Calculated properties

Within DFT-PBEsol, neutral antisite iron on the germanium sublattice (next to 6 Fe) in CoFe5Ge6 (space group P2/m) (cell size N_atoms = 24) is found to have a density of electronic states g(E) within roughly 0.4 eV on either side of the Fermi level of 0.795 states/eV per atom, a spin polarization near EF of -48.38 %, a total magnetic moment per cell of 16.19 μ_B and a maximum local spin moment of 2.778 μ_B.

A (001)-oriented surface of potassium dichloroiodate (space group C2/c) (t_film = 4.3 Å) was studied in sX-LDA, where its calculated minimum vertical band gap equals 3.536 eV.

Within r²SCAN+D3(BJ), Sn2TaS4Se2 (space group Cm) (remark: doubtful: it includes the strain energy of another functional's geometry) is found to have a formation energy from the elements of -0.66 eV atom⁻¹.

Within DFT-r2SCAN, Ti3Cu4Si4 (space group Immm) is found to have a density of electronic states g(E) within roughly 0.4 eV on either side of the Fermi level of 0.541 states/eV per atom.

Pt2Fe2V (space group C2/m) was studied in DFT-PBEsol (remark: doubtful), where its shortest interatomic distance equals 2.611 angstrom.

Within DFT-HSE06, FeIrGa (space group P-62m) is found to have a density of electronic states g(E) within roughly 0.2 eV on either side of the Fermi level of 0.273 states/eV per atom, a spin polarization near EF of -14.98 % and a maximum local spin moment of 3.465 μ_B.

Within r²SCAN+rVV10, a (110)-oriented surface of L10 RhV (t_film = 3.8 Å) is found to have a work function φ of 4.60 eV.

Within DFT (LDA), a (001)-oriented surface of SnSrF6 (space group Fm-3m) (t_film = 17.5 Å) (remark: doubtful: it includes the strain energy of another functional's geometry) is found to have a specific surface energy of 0.33 J/m^2.

A neutral vacant nickel site (7-fold site) in Ni7Pt2Ca3 (space group R-3m) (36-atom supercell, referenced to the pure elements) was studied in PET-OMat-S (machine-learned potential), where its ΔEf equals 1.30 eV.

A (001)-oriented surface of CoAsTe (space group P2_13) (t_film = 5.9 Å) was studied in HISS, where its IP equals 5.55 eV.

A (110)-oriented surface of Tl2S2Te (space group Cmc2_1) (t_film = 5.9 Å) was studied in mTASK, where its electron affinity equals 1.66 eV.

Te2BiAsCl2 (space group Cm) was studied in rev-vdW-DF2, where its direction-averaged hole mass mh (harmonic mean) equals 0.682 m_0.